amorphous In-Ga-Zn-O (In:Ga:Zn = 3:2:1), O atom (bonded to 1 In, 1 Ga and 1 Zn; 2.81 Å from the defect) at an O vacancy holding one H (charge +1; as H on metal; the missing O was bonded to 2 In, 1 Ga and 1 Zn; nearest metals Ga at 1.9 Å, Zn at 2.5 Å, In at 2.7 Å, In at 3.1 Å and In at 3.6 Å)
functional: r2SCAN
remark: not checked against measurements; a learned potential made the glass; without the cell's charged background, about 0.2 eV higher per unit of positive charge; with the core hole its sign may differ
initial-state O 1s core-level binding energy shift relative to the O average in the defect-free film: -0.14 eV
defect-induced initial-state shift in the O 1s binding energy of the same atom: -0.02 eV

amorphous phase of InGaZnO4 (3 K/ps quench), O atom (bonded to 1 In, 2 Ga and 1 Zn; 2.57 Å from the defect) at an O vacancy holding one H (charge +1; as H on metal; the missing O was bonded to 3 In and 1 Zn; nearest metals In at 2.1 Å, In at 2.1 Å, In at 2.5 Å, Zn at 2.7 Å and Ga at 3.1 Å)
functional: r2SCAN
remark: not checked against measurements; a learned potential made the glass; without the cell's charged background, about 0.2 eV higher per unit of positive charge; with the core hole its sign may differ
initial-state O 1s core-level binding energy shift relative to the O average in the defect-free film: 0.41 eV
defect-induced initial-state shift in the O 1s binding energy of the same atom: 0.36 eV

amorphous In-Ga-Zn-O (In:Ga:Zn = 5:1:3), O atom (bonded to 2 Ga and 1 Zn; 2.96 Å from the defect) at an O vacancy holding one H (charge +1; as H on metal; the missing O was bonded to 1 Ga and 2 Zn; nearest metals Ga at 1.9 Å, Zn at 2.0 Å, Zn at 2.3 Å, In at 3.0 Å and Ga at 3.4 Å)
functional: r2SCAN
remark: not checked against measurements; a learned potential made the glass; without the cell's charged background, about 0.2 eV higher per unit of positive charge; with the core hole its sign may differ
initial-state O 1s core-level binding energy shift relative to the O average in the defect-free film: 0.18 eV
defect-induced initial-state shift in the O 1s binding energy of the same atom: 0.11 eV

amorphous In-Ga oxide (In:Ga = 3:1), O atom (bonded to 4 In; 2.71 Å from the defect) at interstitial H (charge -1; as a hydroxyl; nearest metals In at 2.6 Å, In at 2.6 Å, In at 2.6 Å, In at 2.8 Å and In at 3.1 Å)
functional: r2SCAN
remark: not checked against measurements; a learned potential made the glass; it may ionize in a larger cell; metals trap two of the electrons, and in HSE06 such forms are almost never as stable as charge +1; includes a lasting rearrangement of the glass; without the cell's charged background, about 0.2 eV higher per unit of positive charge; with the core hole its sign may differ
initial-state O 1s core-level binding energy shift relative to the O average in the defect-free film: -0.58 eV
defect-induced initial-state shift in the O 1s binding energy of the same atom: -0.56 eV